| Compound | Symmetry | System | Functional | Remark | Result | lab value |
|---|---|---|---|---|---|---|
| rutile SnO2 | P42/mnm | P substituting for O, 6.25% P | DD-r2SCANH | - | computed width of the largest electronic gap close to EF 2.528 eV; computed HOMO-LUMO gap 2.528 eV; net μ_spin per cell 1 μB; largest local spin magnetic moment μ_spin 0.544 μB | undoped SnO2 (P42/mnm): band gap 3.6 eV (bulk) |
| Cd6S5Te | Cm | neutral Cd vacancy (site 1 of 6), 36-atom cell | HSE06 hybrid DFT | - | computed width of the largest electronic gap close to EF 1.653 eV; computed HOMO-LUMO gap 0.000 eV | - |
| Th2NBiO | I-4m2 | - | HSE06 hybrid DFT | - | computed width of the largest electronic gap close to EF 0.828 eV; computed HOMO-LUMO gap 0.828 eV | - |
| ordered W0.5Mo0.5AlN2 | P3m1 | - | PBEsol0 | doubtful | computed width of the largest electronic gap close to EF 0.721 eV; computed HOMO-LUMO gap 0.721 eV | - |